Simulation summary

1. oxygen vacancy with incorporated sulfur near the interface between amorphous Al2O3 and the amorphous SiO2 beneath it, 0.6 Å into the amorphous Al2O3 from interface 1: HISS (remark: one site in one model; a lower structure may be missing; not checked against measurements) passivation reaction energy (negative if exothermic) exchanging atoms with orthorhombic S8 (Fermi level at mid-gap of amorphous Al2O3) -1.32 eV, passivation reaction energy (negative if exothermic) from H2S, releasing H2 (Fermi level at mid-gap of amorphous Al2O3) -0.82 eV
2. Ga dangling bond with three N back-bonds plus an added S atom near the interface between SiO2 and the polar faces of GaN, 0.7 Å into the GaN from interface 1, the Ga face, (0001), of GaN against SiO2: DFT (r2SCAN) (remark: one site in one model; the site was built around H, so may be tight; a lower structure may be missing; the passivant also bonds to other atoms; not checked against measurements) passivation reaction energy (negative if exothermic) exchanging atoms with orthorhombic S8 (Fermi level at mid-gap of GaN) 0.08 eV, passivation reaction energy (negative if exothermic) from H2S, releasing H2 (Fermi level at mid-gap of GaN) 0.37 eV
3. oxygen vacancy with an added sulfur atom near the interface of Al2O3 deposited on GaN(0001), 0.8 Å into the amorphous Al2O3 from interface 1, the Ga face, (0001), of GaN against Al2O3: hybrid DFT (HSE06) (remark: one site in one model; a lower structure may be missing; not checked against measurements) passivation reaction energy (negative if exothermic) exchanging atoms with orthorhombic S8 (Fermi level at mid-gap of GaN) -0.77 eV, passivation reaction energy (negative if exothermic) from H2S, releasing H2 (Fermi level at mid-gap of GaN) -0.34 eV
4. oxygen vacancy with incorporated sulfur near the interface between amorphous SiO2 and the amorphous InGaZnO4 beneath it, 6.4 Å into the amorphous InGaZnO4 from interface 1: DFT (r2SCAN) (remark: one site in one model; a nearby site is lower; a lower state of another sort isn't counted; a lower structure may be missing; the passivant doesn't stay bonded at the defect; includes a wider rearrangement of the stack; an unsure charge correction; not checked against measurements) passivation reaction energy (negative if exothermic) exchanging atoms with orthorhombic S8 (Fermi level at mid-gap of amorphous InGaZnO4) -1.08 eV, passivation reaction energy (negative if exothermic) from H2S, releasing H2 (Fermi level at mid-gap of amorphous InGaZnO4) -0.80 eV